Calculated properties

HfPtTi2S8 (P3m1)
functional: r2SCAN+rVV10
E_form: -1.38 eV atom⁻¹

GaIn (P21/m, monoclinic)
functional: DFT (LDA)
near-Fermi-level density of states (DOS, window half-width ≈ 0.2 eV): 0.421 states/eV per atom
mean Fermi velocity ⟨vF⟩: 11.29 10⁵ m/s